Within GFN1-xTB (tight binding), NiCo$_3$Si$_8$ in No. 65 (biaxially strained by +1.6% in the (010) plane) is found to have a strain-induced change in total energy of 2.686 meV per atom and a direction-averaged in-plane stress σ$_{ip}$ (positive for tension) of 2.016 GPa.
Within rigid-ion Morse (force field), TiO$_2$ in No. 154 (biaxially strained by -0.75% in the (0001) plane) is found to have a strain-induced change in total energy of 0.517 meV per atom and a direction-averaged in-plane stress σ$_{ip}$ (positive for tension) of -0.579 GPa.
PbRu$_3$O$_8$ in No. 12 (-3% axial strain in the [001] direction) was studied in MACE-MPA-0 (machine-learned potential), where its strain-induced change in total energy equals 2.997 meV per atom and its uniaxial stress (+ tensile, − compressive) equals -2.572 GPa.
Within MACE-MPA-0 (machine-learned potential), HfZrO$_4$ in No. 7 (biaxially strained by -2% in the (100) plane) is found to have a strain-induced change in total energy of 11.94 meV per atom and a direction-averaged in-plane stress σ$_{ip}$ (positive for tension) of -8.171 GPa.